Simulation summary

monoclinic Ge2TeS2 [Cc]; N12; harmonic average of the effective mass of holes over crystal directions: 1.163 m0
KLi2P [R3m]; DFT (r2SCAN) (remark: doubtful); harmonic average of the effective mass of holes over crystal directions: 0.622 m0
monoclinic Rb2AlGaSiGe [Cm]; DFT (r2SCAN); harmonic average of the effective mass of holes over crystal directions: 0.132 m0; highest Gamma-point phonon wavenumber of the calculated cell: 431.0 1/cm; mixing energy relative to Rb2Ga2SiGe and Rb2Al2SiGe in the P-6m2 structure: 2.317 meV per atom
orthorhombic SrAgAsO4 [Cmcm]; DFT (PBEsol); harmonic average of the effective mass of holes over crystal directions: 1.441 m0; G_H: 24.56 GPa; aggregate Young's modulus Y (VRH): 67.30 GPa; Poisson's ratio (Voigt–Reuss–Hill average): 0.370; polycrystalline longitudinal elastic wave velocity v_l: 4.737 km s⁻¹
rhombohedral Ba4MgTe5 [R-3m]; r2SCAN+D3(BJ); harmonic average of the effective mass of holes over crystal directions: 0.530 m0
ScSb3Se4Te2 [Pm]; r2SCAN+D3(BJ); harmonic average of the effective mass of holes over crystal directions: 0.262 m0
monoclinic Bi4SSeTe4 [Cm]; mTASK; harmonic average of the effective mass of holes over crystal directions: 0.298 m0
monoclinic AgGaSTe [Cc]; DFT (PBEsol); harmonic average of the effective mass of holes over crystal directions: 0.168 m0; G_H: 19.59 GPa; aggregate Young's modulus Y (VRH): 52.86 GPa; highest Gamma-point phonon wavenumber of the calculated cell: 322.5 1/cm; Poisson's ratio (Voigt–Reuss–Hill average): 0.349; polycrystalline longitudinal elastic wave velocity v_l: 3.887 km s⁻¹